Simulation summary

Crystal & Case & Method & Remark & Result \\
\hline
gaseous GaCl & name: gallium monochloride & ωB97M-V//ωB97X-D3(BJ) & - & vertical IE 9.99 eV \\
bare Mo(110) surface & reaction Mo(CO)6 → Mo(CO)5* + CO* at a full inhibitor layer of bis(dimethylamino)dimethylsilane (bound by SiMe2(NMe2)2 → SiC6H17N2* + ½ H2; 2.0 per nm²), 1.54 nm² periodic slab, gas held at 10 Pa & transition-state theory on r2SCAN+rVV10 & not checked against measurements; from a constrained structure, not a true saddle; the inhibitors move aside, over an unknown barrier; the top may be a constrained point on the way into the layer; with estimated vibrations & Arrhenius E$_a$ of the reaction from the adsorbed state at 250 °C 0.73 eV; lg(A/s⁻¹) for the forward reaction of the adsorbed reactant, T = 250 °C 10.8; base-10 logarithm of the unimolecular rate constant from the adsorbed state in s⁻¹ at 250 °C 3.8; log10 of the rate constant of the reverse reaction in s⁻¹ at 250 °C -21.5; lg of the reactive collision probability at the surface at 250 °C -8.8 \\